compound	space group	method	result
SrRu2Ga5	Immm	DFT (r2SCAN)	field gradient Vzz (Sr) 4.96 ×10²¹ V/m²; field gradient's asymmetry (Sr) 0.16; quadrupole coupling size (Sr) 36.6 MHz; highest NQR line (Sr) 6.09 MHz; field gradient Vzz (Ru) -5.16 ×10²¹ V/m²; field gradient's asymmetry (Ru) 0.83
RbMnVCl6	C2, #5	r²SCAN+U+rVV10	field gradient Vzz (Rb) -3.15 ×10²¹ V/m²; field gradient's asymmetry (Rb) 0.06; quadrupole coupling size (Rb) 10.2 MHz; highest NQR line (Rb) 5.09 MHz; field gradient Vzz (Mn) 0.60 ×10²¹ V/m²; field gradient's asymmetry (Mn) 0.84
Pd4Au4In	I4/mmm, #139	DFT (r2SCAN)	field gradient Vzz (Pd) -3.38 ×10²¹ V/m²; field gradient's asymmetry (Pd) 0.24; quadrupole coupling size (Pd) 53.9 MHz; highest NQR line (Pd) 16.0 MHz; field gradient Vzz (In) -3.03 ×10²¹ V/m²; field gradient's asymmetry (In) 0.00
C10H8CdN2O2S2	P21/c, #14	r²SCAN+rVV10	field gradient Vzz (N) 5.27 ×10²¹ V/m²; field gradient's asymmetry (N) 0.79; quadrupole coupling size (N) 2.61 MHz; highest NQR line (N) 2.47 MHz; field gradient Vzz (Cd) -16.5 ×10²¹ V/m²; field gradient's asymmetry (Cd) 0.40
dravite tourmaline NaMg3Al6Si6O18(BO3)3(OH)4	-	DFT (r2SCAN)	field gradient Vzz (Na) 0.38 ×10²¹ V/m²; field gradient's asymmetry (Na) 0.00; quadrupole coupling size (Na) 0.965 MHz; highest NQR line (Na) 0.483 MHz; field gradient Vzz (Mg) 1.25 ×10²¹ V/m²; field gradient's asymmetry (Mg) 0.15
TlS3Br	P-1	r²SCAN+rVV10	field gradient Vzz (Tl) 2.50 ×10²¹ V/m²; field gradient's asymmetry (Tl) 0.76; field gradient Vzz (Br) -1.21 ×10²¹ V/m²; field gradient's asymmetry (Br) 0.72; quadrupole coupling size (Br) 9.01 MHz; highest NQR line (Br) 4.87 MHz
Y3PtTe	P21/m, #11	r²SCAN+rVV10	field gradient Vzz (Te) 12.0 ×10²¹ V/m²; field gradient's asymmetry (Te) 0.08
Ca12Zn6Sn	Im-3	DFT (r2SCAN)	field gradient Vzz (Ca) 1.09 ×10²¹ V/m²; field gradient's asymmetry (Ca) 0.86; quadrupole coupling size (Ca) 1.07 MHz; highest NQR line (Ca) 0.212 MHz; field gradient Vzz (Zn) 3.89 ×10²¹ V/m²; field gradient's asymmetry (Zn) 0.89
Mg4Pd2Sn3	C2/m, #12	DFT (r2SCAN)	field gradient Vzz (Pd) -2.97 ×10²¹ V/m²; field gradient's asymmetry (Pd) 0.85; quadrupole coupling size (Pd) 47.3 MHz; highest NQR line (Pd) 12.8 MHz
Zr4SiSb7	Pm, #6	DFT (r2SCAN)	field gradient Vzz (Si) -6.48 ×10²¹ V/m²; field gradient's asymmetry (Si) 0.03
SrIrV2O8	P-3m1, #164	DFT (r2SCAN)	field gradient Vzz (Sr) -9.90 ×10²¹ V/m²; field gradient's asymmetry (Sr) 0.06; quadrupole coupling size (Sr) 73.0 MHz; highest NQR line (Sr) 12.2 MHz; field gradient Vzz (V) -0.82 ×10²¹ V/m²; field gradient's asymmetry (V) 0.61
C12H30IKN6O6	R-3, #148	r²SCAN+rVV10	field gradient Vzz (I) 0.57 ×10²¹ V/m²; field gradient's asymmetry (I) 0.00; quadrupole coupling size (I) 9.50 MHz; highest NQR line (I) 2.85 MHz
ordered YTe0.5Se0.375S0.125	R-3m, #166	r²SCAN+rVV10	field gradient Vzz (Se) -1.76 ×10²¹ V/m²; field gradient's asymmetry (Se) 0.43; field gradient Vzz (S) -0.36 ×10²¹ V/m²; field gradient's asymmetry (S) 0.00; quadrupole coupling size (S) 0.601 MHz; highest NQR line (S) 0.301 MHz
BaAu2Si	Pm	DFT (r2SCAN)	field gradient Vzz (Ba) -8.40 ×10²¹ V/m²; field gradient's asymmetry (Ba) 0.36; quadrupole coupling size (Ba) 47.9 MHz; highest NQR line (Ba) 24.5 MHz; field gradient Vzz (Si) 1.82 ×10²¹ V/m²; field gradient's asymmetry (Si) 0.82
Sc2Mg7	P-31m, #162	DFT (r2SCAN)	field gradient Vzz (Sc) 1.13 ×10²¹ V/m²; field gradient's asymmetry (Sc) 0.95; quadrupole coupling size (Sc) 6.00 MHz; highest NQR line (Sc) 1.16 MHz
MnNbVSe4	Cm, #8	DFT (r2SCAN)	field gradient Vzz (Mn) -2.24 ×10²¹ V/m²; field gradient's asymmetry (Mn) 0.17; quadrupole coupling size (Mn) 17.8 MHz; highest NQR line (Mn) 5.32 MHz; field gradient Vzz (Nb) 5.74 ×10²¹ V/m²; field gradient's asymmetry (Nb) 0.94
BaAg6Ge2	P4/mmm	DFT (r2SCAN)	field gradient Vzz (Ba) 2.62 ×10²¹ V/m²; field gradient's asymmetry (Ba) 0.00; quadrupole coupling size (Ba) 15.0 MHz; highest NQR line (Ba) 7.49 MHz; field gradient Vzz (Ge) 8.78 ×10²¹ V/m²; field gradient's asymmetry (Ge) 0.00
strontium selenite	P21/m, #11	DFT (r2SCAN)	field gradient Vzz (Sr) -3.84 ×10²¹ V/m²; field gradient's asymmetry (Sr) 0.33; quadrupole coupling size (Sr) 28.3 MHz; highest NQR line (Sr) 4.68 MHz; field gradient Vzz (Se) -35.0 ×10²¹ V/m²; field gradient's asymmetry (Se) 0.03
C12H12CuN4O4	C2/c, #15	r²SCAN+rVV10	field gradient Vzz (Cu) -12.6 ×10²¹ V/m²; field gradient's asymmetry (Cu) 0.04; quadrupole coupling size (Cu) 67.3 MHz; highest NQR line (Cu) 33.7 MHz
BaAu3Ge	P4/nmm	DFT (r2SCAN)	field gradient Vzz (Ge) 4.28 ×10²¹ V/m²; field gradient's asymmetry (Ge) 0.00; quadrupole coupling size (Ge) 20.3 MHz; highest NQR line (Ge) 3.38 MHz
Sr2Pd3Ag	P63/mmc, #194	DFT (r2SCAN)	field gradient Vzz (Sr) -0.51 ×10²¹ V/m²; field gradient's asymmetry (Sr) 0.00; quadrupole coupling size (Sr) 3.75 MHz; highest NQR line (Sr) 0.625 MHz; field gradient Vzz (Pd) -10.9 ×10²¹ V/m²; field gradient's asymmetry (Pd) 0.22
Rb2NpBr2Cl4	I4/mmm	r²SCAN+U	field gradient Vzz (Rb) 0.53 ×10²¹ V/m²; field gradient's asymmetry (Rb) 0.00; quadrupole coupling size (Rb) 1.70 MHz; highest NQR line (Rb) 0.851 MHz; field gradient Vzz (Br) 6.90 ×10²¹ V/m²; field gradient's asymmetry (Br) 0.00
SrHgPaCl6	P-31c, #163	r²SCAN+rVV10	field gradient Vzz (Sr) 1.49 ×10²¹ V/m²; field gradient's asymmetry (Sr) 0.00; quadrupole coupling size (Sr) 11.0 MHz; highest NQR line (Sr) 1.83 MHz; field gradient Vzz (Cl) 2.95 ×10²¹ V/m²; field gradient's asymmetry (Cl) 0.50
CsSb(SO4)2	P212121, #19	DFT (r2SCAN)	field gradient Vzz (Cs) 2.32 ×10²¹ V/m²; field gradient's asymmetry (Cs) 0.78; quadrupole coupling size (Cs) 0.192 MHz; highest NQR line (Cs) 0.038 MHz; field gradient Vzz (Sb) -24.4 ×10²¹ V/m²; field gradient's asymmetry (Sb) 0.11
CH7NO	Pbca, #61	r²SCAN+rVV10	field gradient Vzz (C) 3.62 ×10²¹ V/m²; field gradient's asymmetry (C) 0.01; field gradient Vzz (O) 15.7 ×10²¹ V/m²; field gradient's asymmetry (O) 0.88; quadrupole coupling size (O) 9.69 MHz; highest NQR line (O) 2.62 MHz
Cs2KIn3F12	R-3m, #166	DFT (r2SCAN)	field gradient Vzz (Cs) -1.96 ×10²¹ V/m²; field gradient's asymmetry (Cs) 0.00; quadrupole coupling size (Cs) 0.162 MHz; highest NQR line (Cs) 0.035 MHz; field gradient Vzz (K) 3.01 ×10²¹ V/m²; field gradient's asymmetry (K) 0.00
CaYCu2	P4/mmm	DFT (r2SCAN)	field gradient Vzz (Ca) -1.36 ×10²¹ V/m²; field gradient's asymmetry (Ca) 0.00; quadrupole coupling size (Ca) 1.34 MHz; highest NQR line (Ca) 0.287 MHz; field gradient Vzz (Y) 1.80 ×10²¹ V/m²; field gradient's asymmetry (Y) 0.00
AgCo(SO4)2	C2/m, #12	r²SCAN+U	field gradient Vzz (Ag) 11.4 ×10²¹ V/m²; field gradient's asymmetry (Ag) 0.40; field gradient Vzz (Co) 9.74 ×10²¹ V/m²; field gradient's asymmetry (Co) 0.31; quadrupole coupling size (Co) 98.9 MHz; highest NQR line (Co) 21.0 MHz
TiW2B2	P4/mbm, #127	DFT (r2SCAN)	field gradient Vzz (B) 0.19 ×10²¹ V/m²; field gradient's asymmetry (B) 0.74; quadrupole coupling size (B) 0.185 MHz; highest NQR line (B) 0.101 MHz
Rb6Au2OBr2	C2/m	r²SCAN+rVV10	field gradient Vzz (O) -0.79 ×10²¹ V/m²; field gradient's asymmetry (O) 0.88; quadrupole coupling size (O) 0.492 MHz; highest NQR line (O) 0.133 MHz; field gradient Vzz (Br) 1.73 ×10²¹ V/m²; field gradient's asymmetry (Br) 0.03
AgSF	P-1	DFT (r2SCAN)	field gradient Vzz (Ag) -6.00 ×10²¹ V/m²; field gradient's asymmetry (Ag) 0.68; field gradient Vzz (S) 10.9 ×10²¹ V/m²; field gradient's asymmetry (S) 0.07; quadrupole coupling size (S) 18.2 MHz; highest NQR line (S) 9.12 MHz
TiCo5Ga4	P4/mmm, #123	DFT (r2SCAN)	field gradient Vzz (Ti) 2.57 ×10²¹ V/m²; field gradient's asymmetry (Ti) 0.00; quadrupole coupling size (Ti) 15.3 MHz; highest NQR line (Ti) 3.29 MHz